First-principles data

Crystal	Symmetry	System	Method	Atomic volume [A^3/atom]
rhombohedral AuAlGa	#166	2/2 superlattice	r2SCAN	18.3
monoclinic LaYCu<sub>2</sub>O<sub>4</sub>	#10	-	LDA	16.0